ordered Mg0.375Cd0.125Zn0.5S (space group Cm), neutral interstitial copper atom, periodic cell with 32 atoms by DFT-PBEsol (remark: doubtful: the moment doesn't fit the electron count, so bands are partly filled on this k-mesh) => net spin moment of the cell 0.667 μB, largest spin moment on one atom 0.100 μB